RPBE predicts that a lone Mg adatom on the bare (010) face of NiSi (space group No. 62 in the Pnma setting, b shortest) (adsorption only, no surface reaction) (remark: the same calculation in r2SCAN+rVV10 missed its lab check; the thin slab distorts; the surface is metastable, as it has a lower form) has an energy required to remove the adatom from the surface to vacuum as a free atom of 2.00 eV. DFT-PBEsol gives Ni/Ge(100)-p(2×2) (single adatom, clean surface with buckled dimers) (surface reaction allowed) (remark: the same calculation in r2SCAN+rVV10 missed its lab check; an atom lies within the surface; it reacts with the surface, and a lower structure may well be missing) an energy required to remove the adatom from the surface to vacuum as a free atom of 5.63 eV. RPBE predicts that one Ni adatom on O/W(110) (θ_O = 0.5 ML, 2×1 order, O in threefold hollows) (adsorption only, no surface reaction) (remark: the same calculation in r2SCAN+rVV10 missed its lab check) has an energy required to remove the adatom from the surface to vacuum as a free atom of 3.42 eV. r2SCAN+rVV10 gives a single Al adatom on bare rutile TiO2(110) (adsorption only, no surface reaction) (remark: this method missed its lab check; an atom lies within the surface; the intact adatom is only metastable; depends on the slab's thickness) an energy required to remove the adatom from the surface to vacuum as a free atom of 5.04 eV. r2SCAN+rVV10 gives a single Bi adatom on monolayer MoSe₂ (adsorption only, no surface reaction) (remark: this method missed its lab check) an energy required to remove the adatom from the surface to vacuum as a free atom of 0.33 eV. HSE06+D3(BJ)//r2SCAN+rVV10 gives an isolated Bi adatom on the bare GaN(10-10) surface (adsorption only, no surface reaction) (remark: the same calculation in r2SCAN+rVV10 missed its lab check) an energy required to remove the adatom from the surface to vacuum as a free atom of 2.30 eV.